* Zn5NiV4O16 (space group C2/m, No. 12): DFT-HSE06 magnetic moment 0.08 μB per atom
* ordered Cd0.8Mg0.2Se (space group I-4m2, No. 119): DD-RSH-CAM calculated band gap 2.27 eV
* In3Al2AsSb4 (space group R3m, No. 160), under biaxial strain of -0.5% in the (0001) plane: BEEF-vdW volume 32.8 Å³ per atom
* AlHCl (space group I4/mmm, No. 139): DFT-PBEsol formation energy -0.21 eV per atom
* BaPt2Au4 (space group I4/mmm, No. 139): DFT-PBEsol volume 19.2 Å³ per atom
* HfTaGaC (space group P-3m1, No. 164), under biaxial strain of -1% in the (11-20) plane: rev-vdW-DF2 calculated band gap 0.00 eV
* NaAlS2 (space group P-3m1, No. 164): WC formation energy -1.38 eV per atom
* TaCu (space group Pnma, No. 62): DFT (LDA) density of states within about 0.2 eV of the Fermi level 0.735 states/eV per atom
* elemental gallium (space group R-3m, No. 166): DFT-PBEsol density of states within about 0.4 eV of the Fermi level 0.271 states/eV per atom
* CH4 (space group C2/c), at 4 GPa: HSE06+D3 lowest optical phonon at the zone centre (negative if imaginary) 113.2 cm⁻¹
* HfTi2N2 (space group Immm), at 5 GPa: DFT-HSE06 volume 11.9 Å³ per atom
* CsHO (space group Cmc2_1, No. 36): r2SCAN+D3(BJ) lowest optical phonon at the zone centre (negative if imaginary) 56.69 cm⁻¹, mean electronic relative permittivity 2.812, long-wavelength refractive index (mean over directions) 1.677
* Co2NiCu3Sn6 (space group R-3): HISS density of states within about 0.4 eV of the Fermi level 0.371 states/eV per atom, energy of mixing from NiCuSn2 and CoCuSn2 in the P-3m1 structure 0.438 meV/atom
* RhNiCu (space group P3m1, No. 156): DFT-PBEsol (remark: without LO-TO splitting) highest zone-center phonon 272 cm⁻¹
* Ga5AlN2P4 (space group P3m1, No. 156), using the Ga5AlN2As4 cell parameters: PET-OMat-S (machine-learned potential) lowest optical phonon at the zone centre (negative if imaginary) 49.94 cm⁻¹
* ordered PbS0.25Te0.75 (space group C2/m, No. 12), +0.75% strain applied along the [010] axis: DFT-PBEsol (remark: without LO-TO splitting) highest zone-center phonon 157 cm⁻¹
* Sr2In3Sn (space group Cm, No. 8): BEEF-vdW formation energy -0.44 eV per atom
* MgBiSbF8 (space group Cm, No. 8): r2SCAN+D3(BJ) (remark: doubtful) hole mass (harmonic mean over directions) 2.231 m_e
* TiCu2Al (space group Fm-3m, No. 225), under biaxial strain of +1.6% in the (001) plane: optB88-vdW (remark: without LO-TO splitting) highest zone-center phonon 285 cm⁻¹
* PdAuZn (space group I4mm, No. 107): PET-OMAD-S (machine-learned potential) elastic constant C44 68.87 GPa, Poisson's ratio (Hill average) 0.390, longitudinal speed of sound in a polycrystal 3.886 km/s, transverse speed of sound in a polycrystal 1.648 km/s, elastic Debye temperature 225.8 K
* Co2SnPb3 (space group Fmm2, No. 42): PET-OMat-S (machine-learned potential) bulk modulus 63 GPa
* Sc3Ru2Si (space group P4/mmm): optPBE-vdW formation energy -0.66 eV per atom
* thallium antimony ditelluride (space group R3m, No. 160): HISS calculated band gap 0.68 eV
* Pb3HgSn2S6 (space group C2/m, No. 12): DFT-PBEsol mean distance from the Hg site to its 6 nearest neighbours 2.810 Å